Calculated properties

C15H8FNO2 [No. 2] by r2SCAN + SOC -> valence-band spin splitting Δv 0.00 meV, linear spin-splitting coefficient for holes 0.00 eV Å, conduction band spin-splitting energy 0.00 meV, conduction-band spin-splitting coefficient α 0.00 eV Å